First-principles data

Formula	Symmetry	System	Functional	Remark	Total energy per atom referenced to zero strain [meV atom⁻¹]	Uniaxial stress (+ tensile, − compressive) [GPa]
BaTiO3	C222_1, No. 20	uniaxial ε_[001] = +1.5%, ε_⊥ = 0	rigid-ion Morse (force field)	doubtful	2.831	4.489